Simulation summary

B2NP (space group Pmn21); r²SCAN; formation energy per atom -0.39 eV per atom
BeZn$_{4}$Se$_{3}$Te$_{2}$ (space group Imm2); r²SCAN; formation energy per atom -0.70 eV per atom
LaTi$_{2}$Ir$_{3}$ (space group P4/mmm); LAK (remark: doubtful: it includes the strain energy of another functional's geometry); formation energy per atom -0.92 eV per atom
RbTlS (space group R3m); revTPSS (remark: doubtful: it includes the strain energy of another functional's geometry); formation energy per atom -0.69 eV per atom
Ag$_{2}$CoBr$_{4}$ (space group I$\bar{4}$2m); HSE06; formation energy per atom -0.78 eV per atom
CaLaFe$_{2}$C$_{2}$ (space group Imma); r²SCAN; formation energy per atom -0.04 eV per atom
Hg$_{3}$Zn$_{3}$SeTe$_{5}$ (space group P3m1); LDA (remark: doubtful: it includes the strain energy of another functional's geometry); formation energy per atom -0.24 eV per atom
IrPtGe (space group P$\bar{6}$2m); TM; formation energy per atom -0.20 eV per atom